Calculated properties

Within PBE0-D3(BJ)//ωB97X-D3(BJ), the gas-phase abstraction Ni(EtCp)2 + H → Ni(cyclo[C(CHCH3)CHCHCHCH])(EtCp) + H2 (remark: the same calculation in ωB97M-V missed its lab check on activation energies) is found to have an enthalpy of the doublet transition state relative to the separated reactants at 298 K of 45.9 kJ mol⁻¹.
Within ωB97M-V, the gas-phase reaction WBr5 + H2 → WHBr4 + HBr (remark: not checked against measurements; spin-orbit coupling is treated only roughly) is found to have a one-step enthalpic barrier at 298 K, measured from the isolated reactants of 90.4 kJ mol⁻¹, a single-step activation free energy from separated reactants at 298 K and 1 bar of 127 kJ mol⁻¹, a single-step activation free energy from separated reactants at 500 K and 1 bar of 153 kJ mol⁻¹, a single-step activation free energy from separated reactants at 700 K and 1 bar of 180 kJ mol⁻¹ and a ΔS^‡ of the elementary step at 298 K and 1 bar, vs. separated reactants of -123 J/(mol K).
the gas-phase reaction GaCl2(NHiPr) → GaCl2(NH2) + propene was studied in ωB97M-V//PBE0-D3(BJ) (remark: not checked against measurements; the program warned about an electronic state), where its one-step enthalpic barrier at 298 K equals 328.8 kJ mol⁻¹, its ΔG^‡ for one step at 298 K, 1 bar equals 327 kJ mol⁻¹, its ΔG^‡ for one step at 500 K, 1 bar equals 326 kJ mol⁻¹ and its ΔG^‡ for one step at 700 K, 1 bar equals 325 kJ mol⁻¹.
the gas-phase reaction SiBr4 + NH3 → SiBr3(NH2) + HBr was studied in ωB97M(2)//PBE0-D3(BJ) (remark: not checked against measurements; the barrier from the reactants' complex may be much higher), where its one-step enthalpic barrier at 298 K, measured from the isolated reactants equals 59.1 kJ mol⁻¹.
the gas-phase reaction Rh(iPr-amd)(CO)2 + H2 → RhH(CO)2 + HiPr-amd (iPr-amd: N,N'-diisopropylacetamidinato) was studied in ωB97M-V//PBE0-D3(BJ) (remark: not checked against measurements; the saddle lies below the separated products; oxidative addition wasn't searched), where its one-step enthalpic barrier at 298 K, measured from the isolated reactants equals 84.0 kJ mol⁻¹, its single-step activation free energy from separated reactants at 298 K and 1 bar equals 123 kJ mol⁻¹, its single-step activation free energy from separated reactants at 500 K and 1 bar equals 149 kJ mol⁻¹ and its single-step activation free energy from separated reactants at 700 K and 1 bar equals 175 kJ mol⁻¹.
Within ωB97M-V//ωB97X-D3(BJ), the gas-phase ligand exchange AlF3 + Si2H6 → AlHF2 + SiH3SiH2F (remark: not checked against measurements; the saddle lies below the separated products) is found to have an enthalpy barrier at 298 K with respect to the free reactants on the singlet potential energy surface of 29.5 kJ mol⁻¹.
Within optB88-vdW//ωB97M-V, the gas-phase reaction Ru(CH2CHCH2)2(cod) → RuH(CH2CHCH2)(cod) + CH2CCH2 (cod: 1,5-cyclooctadiene) (remark: the same calculation in ωB97M-V missed its lab check on main-group barriers; the saddle lies below the separated products; a bond opens before this saddle, over an unknown barrier) is found to have an enthalpy barrier at 298 K for one step of 128.5 kJ mol⁻¹.
the gas-phase reaction HCl + SiH(NH2)3 → H2 + SiCl(NH2)3 (second reactant: a molecular model of a hydride on nitride; surface modeled: silicon nitride) was studied in CCSD(T)//ωB97X-D3(BJ) (remark: not checked against measurements), where its enthalpy barrier at 298 K with respect to the free reactants on the singlet potential energy surface equals 97.4 kJ mol⁻¹.
the gas-phase reaction W(OiPr)6 → WH(OiPr)5 + Me2CO was studied in r2SCAN-D4//PBE0-D3(BJ) (remark: not checked against measurements), where its one-step enthalpic barrier at 298 K equals 210.6 kJ mol⁻¹.
the gas-phase reaction ZnCl(OtBu) → ZnCl(OH) + Me2C=CH2 was studied in PBE0-D3(BJ) (remark: not checked against measurements), where its one-step enthalpic barrier at 298 K equals 235.3 kJ mol⁻¹ and its one-step activation entropy at 298 K and 1 bar equals 10 J/(mol K).
the gas-phase reaction TaCl4(OEt) → TaHCl4 + MeCHO was studied in CCSD(T)//PBE0-D3(BJ) (remark: not checked against measurements; the saddle lies below the separated products), where its one-step enthalpic barrier at 298 K equals 186.2 kJ mol⁻¹.
the gas-phase reaction In(NEt2)3 + H2O → In(NEt2)2(OH) + HNEt2 was studied in ωB97M-V//PBE0-D3(BJ) (remark: not checked against measurements; the saddle lies below the separated products; the reactants first form a complex; the barrier from the reactants' complex may be much higher), where its one-step enthalpic barrier at 298 K, measured from the isolated reactants equals -53.2 kJ mol⁻¹, its single-step activation free energy from separated reactants at 298 K and 1 bar equals -2 kJ mol⁻¹, its single-step activation free energy from separated reactants at 500 K and 1 bar equals 32 kJ mol⁻¹ and its single-step activation free energy from separated reactants at 700 K and 1 bar equals 65 kJ mol⁻¹.
Within PBE0-D3(BJ), the gas-phase reaction Sr(C5Me5)2 + HF → Sr(C5Me5)F + C5Me5H (remark: not checked against measurements; the saddle lies below the separated products; the reactants first form a complex; the barrier from the reactants' complex may be much higher) is found to have a one-step enthalpic barrier at 298 K, measured from the isolated reactants of -56.3 kJ mol⁻¹ and a ΔS^‡ of the elementary step at 298 K and 1 bar, vs. separated reactants of -144 J/(mol K).
Within CCSD(T)//ωB97M-V, the gas-phase reaction AlMe2Cl + H2O → AlMe2(OH) + HCl (remark: not checked against measurements; the saddle lies below the separated products; the reactants first form a complex; the barrier from the reactants' complex may be much higher) is found to have a one-step enthalpic barrier at 298 K, measured from the isolated reactants of 1.0 kJ mol⁻¹.
the gas-phase oxidative addition RhCl(CO) + SiH4 → RhH(SiH3)Cl(CO) was studied in CCSD(T)//ωB97X-D3(BJ) (remark: the same calculation in ωB97M-V missed its lab check on activation energies; its basis overbinds saddles with such heavy atoms, so the barrier is probably too low), where its 298 K activation enthalpy for the triplet channel measured from the separated-reactant asymptote equals 52.7 kJ mol⁻¹.
Within RPBE//PBE0-D3(BJ), the gas-phase reaction Co(EtCp)2 → Co(EtCp)(CH3) + cyclo[C(CH2)CHCHCHCH] (remark: the same calculation in ωB97M-V missed its lab check on main-group barriers; the saddle lies below the separated products; a ground state's spin is unsure; a bond opens before this saddle, over an unknown barrier; the products need a change of spin) is found to have an enthalpy barrier at 298 K for one step of 228.1 kJ mol⁻¹.
Within PW6B95-D3(BJ)//ωB97X-D3(BJ), the gas-phase protolysis Pt(CH3)3Cp + CH3OH → Pt(CH3O)(CH3)2Cp + CH4 (remark: the same calculation in ωB97M-V missed its lab check on activation energies) is found to have an enthalpy barrier at 298 K with respect to the free reactants on the singlet potential energy surface of 184.1 kJ mol⁻¹.
Within PBE0-D3(BJ)//ωB97M-V, the gas-phase reaction BiH2Cl → BiH + HCl (remark: not checked against measurements; the products need a change of spin) is found to have a one-step enthalpic barrier at 298 K of 136.2 kJ mol⁻¹.
the gas-phase reaction CH3C(O)OH + Si(NH2)4 → NH3 + Si(NH2)3(OC(O)(CH3)) (second reactant: a molecular model of an amino group; surface modeled: silicon nitride) was studied in CCSD(T)//ωB97X-D3(BJ) (remark: not checked against measurements), where its enthalpy barrier at 298 K with respect to the free reactants on the singlet potential energy surface equals -12.4 kJ mol⁻¹.
Within PW6B95-D3(BJ)//ωB97X-D3(BJ), the gas-phase reaction CoCp(CO) + Si(OH)(CH3)(OSiH3)2 → CoH(OSi(CH3)(OSiH3)2)Cp(CO) (second reactant: a molecular model of a silanol beside a methyl; surface modeled: a low-k organosilicate) (remark: not checked against measurements) is found to have an enthalpy barrier at 298 K with respect to the free reactants on the singlet potential energy surface of 83.8 kJ mol⁻¹.
the gas-phase reaction SiF3CH3 → CH3F + SiF2 was studied in RPBE//PBE0-D3(BJ) (remark: the same calculation in ωB97M-V missed its lab check on main-group barriers), where its enthalpy barrier at 298 K for one step equals 449.3 kJ mol⁻¹.
Within CCSD(T)//PBE0-D3(BJ), the gas-phase reaction Al(NMe2)3 → AlH(NMe2)2 + MeN=CH2 (remark: not checked against measurements) is found to have a one-step enthalpic barrier at 298 K of 184.5 kJ mol⁻¹.
the gas-phase ligand exchange Si(CH3)3(N(CH3)2) + BH3 → SiH(CH3)3 + BH2N(CH3)2 was studied in r2SCAN-D4//ωB97X-D3(BJ) (remark: not checked against measurements), where its enthalpy barrier at 298 K with respect to the free reactants on the singlet potential energy surface equals -45.8 kJ mol⁻¹.
Within PW6B95-D3(BJ)//ωB97X-D3(BJ), vapor-phase SiCl2 insertion into a bond of TiF4 producing Ti(SiCl2F)F3 (remark: the same calculation in ωB97M-V missed its lab check on activation energies; a lower saddle may exist) is found to have an enthalpy barrier at 298 K with respect to the free reactants on the singlet potential energy surface of -1.4 kJ mol⁻¹.
the gas-phase reaction AlH2Br → AlBr + H2 was studied in r2SCAN+rVV10//PBE0-D3(BJ) (remark: the same calculation in ωB97M-V missed its lab check on main-group barriers), where its enthalpy barrier at 298 K for one step equals 288.7 kJ mol⁻¹.
Within r2SCAN-D4//ωB97X-D3(BJ), the silyl-transfer reaction Si(OCH3)4 + Si2H6 → CH3OSi(OCH3)(SiH3)OCH3 + SiH3OCH3 in the gas phase (remark: not checked against measurements) is found to have an enthalpy barrier at 298 K with respect to the free reactants on the singlet potential energy surface of 173.8 kJ mol⁻¹.
the gas-phase reaction BCl3 + NH3 → BCl2(NH2) + HCl was studied in CCSD(T)//PBE0-D3(BJ) (remark: not checked against measurements; the barrier from the reactants' complex may be much higher), where its one-step enthalpic barrier at 298 K, measured from the isolated reactants equals 23.7 kJ mol⁻¹.
the gas-phase oxidative-addition pathway from MoCl4 + CH3OH to MoH(CH3O)Cl4 was studied in PBE0-D3(BJ)//ωB97X-D3(BJ) (remark: the same calculation in ωB97M-V missed its lab check on activation energies), where its enthalpy barrier at 298 K with respect to the free reactants on the singlet potential energy surface equals 191.4 kJ mol⁻¹.
Within r2SCAN-D4//PBE0-D3(BJ), the gas-phase reaction SiH2Cl2 → SiHCl + HCl (remark: not checked against measurements; the saddle lies below the separated products) is found to have a one-step enthalpic barrier at 298 K of 278.3 kJ mol⁻¹.
the gas-phase reaction Sb(NiPr2)3 → Sb(NHiPr)(NiPr2)2 + propene was studied in ωB97M(2)//PBE0-D3(BJ) (remark: not checked against measurements), where its one-step enthalpic barrier at 298 K equals 266.3 kJ mol⁻¹.
Within PBE0-D3(BJ), the gas-phase reaction Ga(NEt2)3 → Ga(NHEt)(NEt2)2 + C2H4 (remark: not checked against measurements) is found to have a one-step enthalpic barrier at 298 K of 260.8 kJ mol⁻¹ and a one-step activation entropy at 298 K and 1 bar of -3 J/(mol K).
Within PBE0-D3(BJ), the gas-phase reaction Nb(OiPr)5 + NH3 → Nb(NH2)(OiPr)4 + iPrOH (remark: not checked against measurements; the saddle lies below the separated products; the barrier from the reactants' complex may be much higher) is found to have a one-step enthalpic barrier at 298 K, measured from the isolated reactants of 10.1 kJ mol⁻¹ and a ΔS^‡ of the elementary step at 298 K and 1 bar, vs. separated reactants of -182 J/(mol K).